{"compound": "TiScGe", "space_group": "P4/nmm, No. 129", "method": "PET-OMat-S (machine-learned potential)", "elastic stiffness constant C44 [GPa]": 53.59, "Poisson's ratio (Hill)": 0.262, "polycrystalline longitudinal sound velocity [km/s]": 5.800, "shear sound speed (polycrystalline) [km/s]": 3.296, "Debye temperature (elastic) [K]": 411.3}
{"compound": "CuLaSi", "space_group": "P6₃/mmc, No. 194", "method": "MACE-MPA-0 (machine-learned potential)", "elastic stiffness constant C44 [GPa]": 31.79, "Poisson's ratio (Hill)": 0.287, "polycrystalline longitudinal sound velocity [km/s]": 4.245, "shear sound speed (polycrystalline) [km/s]": 2.322, "Debye temperature (elastic) [K]": 276.4}